transition-state theory on rev-vdW-DF2//r2SCAN+rVV10 run on NH2/NH-terminated amorphous Si3N4 (4.3 NH2/nm², 4.3 NH/nm²), Si2Cl6 adsorbed, supercell area of 1.16 nm² (remark: not checked against measurements; includes a surface proton's move; one patch of a glass that a learned potential made; the slab has a lower form) finished: Arrhenius activation energy of molecular desorption (250 °C) = 1.03 eV, log10 of the rate constant of molecular desorption in s⁻¹ (150 °C) = 6.9, log10 of the rate constant of molecular desorption in s⁻¹ (250 °C) = 9.2, log10 of the rate constant of molecular desorption in s⁻¹ (350 °C) = 10.8, log10 of the rate constant of molecular desorption in s⁻¹ (450 °C) = 11.9
transition-state theory on HSE06-D3(BJ)//r2SCAN+rVV10 run on amorphous SiO2 with 4.1 OH per nm², Mo(CO)6 adsorbed on a full inhibitor layer of 1,2,4-triazole (bound by triazole + OH* → C2H2N3* + H2O; 3.4 per nm²), 1.45 nm² cell (remark: not checked against measurements; one patch of a glass that a learned potential made; the slab has a lower form; with estimated vibrations) finished: Arrhenius activation energy of molecular desorption (250 °C) = 0.51 eV, log10 of the rate constant of molecular desorption in s⁻¹ (150 °C) = 10.3, log10 of the rate constant of molecular desorption in s⁻¹ (250 °C) = 11.5, log10 of the rate constant of molecular desorption in s⁻¹ (350 °C) = 12.2
transition-state theory on r2SCAN+rVV10 run on bare W(110), (cyclopentadienyl)trimethoxohafnium adsorbed on a full inhibitor layer of butanethiol (bound by BuSH → C4H9* + S* + ½ H2; 2.7 per nm²), 1.48 nm² cell (remark: not checked against measurements; with estimated vibrations) finished: Arrhenius activation energy of molecular desorption (250 °C) = 0.78 eV, log10 of the prefactor of molecular desorption in s⁻¹ (250 °C) = 18.3, log10 of the rate constant of molecular desorption in s⁻¹ (150 °C) = 9.0, log10 of the rate constant of molecular desorption in s⁻¹ (250 °C) = 10.8, log10 of the rate constant of molecular desorption in s⁻¹ (350 °C) = 12.0
transition-state theory on optB88-vdW//r2SCAN+rVV10 run on Ru(0001) (clean surface), (2,4-dimethylpentadienyl)(ethylcyclopentadienyl)ruthenium adsorbed on a full inhibitor layer of trimethoxy(propyl)silane (bound by Si(nPr)(OMe)3 → SiC6H15O3* + ½ H2; 1.9 per nm²), less one molecule per cell,, supercell area of 1.57 nm² (remark: not checked against measurements; with estimated vibrations) finished: Arrhenius activation energy of molecular desorption (250 °C) = 1.32 eV, log10 of the rate constant of molecular desorption in s⁻¹ (150 °C) = 2.3, log10 of the rate constant of molecular desorption in s⁻¹ (250 °C) = 5.3, log10 of the rate constant of molecular desorption in s⁻¹ (350 °C) = 7.3
transition-state theory on r2SCAN+rVV10 run on Mo(110) (clean surface), Mo(CO)6 adsorbed on a full inhibitor layer of butyl(dimethylamino)dimethylsilane (bound by SiMe2(nBu)(NMe2) → SiC8H20N* + ½ H2; 2.0 per nm²), supercell area of 1.54 nm² (remark: not checked against measurements; with estimated vibrations) finished: Arrhenius activation energy of molecular desorption (250 °C) = 0.42 eV, log10 of the prefactor of molecular desorption in s⁻¹ (250 °C) = 16.4, log10 of the rate constant of molecular desorption in s⁻¹ (150 °C) = 11.4, log10 of the rate constant of molecular desorption in s⁻¹ (250 °C) = 12.4, log10 of the rate constant of molecular desorption in s⁻¹ (350 °C) = 13.0
transition-state theory on HSE06-D3(BJ)//r2SCAN+rVV10 run on amorphous Al2O3 with 7.2 OH/nm², tricarbonyl(cycloheptatriene)molybdenum adsorbed on a full inhibitor layer of bis(dimethylamino)dimethylsilane (bound by SiMe2(NMe2)2 + H* → SiC4H12N* + C2H7N; 1.8 per nm²), supercell area of 1.11 nm² (remark: not checked against measurements; one patch of a glass that a learned potential made; the slab has a lower form; with estimated vibrations) finished: Arrhenius activation energy of molecular desorption (250 °C) = 0.60 eV, log10 of the rate constant of molecular desorption in s⁻¹ (150 °C) = 10.7, log10 of the rate constant of molecular desorption in s⁻¹ (250 °C) = 12.1, log10 of the rate constant of molecular desorption in s⁻¹ (350 °C) = 13.1
transition-state theory on rev-vdW-DF2//r2SCAN+rVV10 run on amorphous HfO2 with 6.7 OH/nm², methoxo(methyl)bis(methylcyclopentadienyl)hafnium adsorbed on a full inhibitor layer of butanethiol (bound by BuSH + OH* → C4H9S* + H2O; 3.3 per nm²), less one molecule per cell,, supercell area of 1.19 nm² (remark: not checked against measurements; one patch of a glass that a learned potential made; with estimated vibrations) finished: Arrhenius activation energy of molecular desorption (250 °C) = 0.72 eV, log10 of the rate constant of molecular desorption in s⁻¹ (150 °C) = 10.2, log10 of the rate constant of molecular desorption in s⁻¹ (250 °C) = 11.8, log10 of the rate constant of molecular desorption in s⁻¹ (350 °C) = 12.9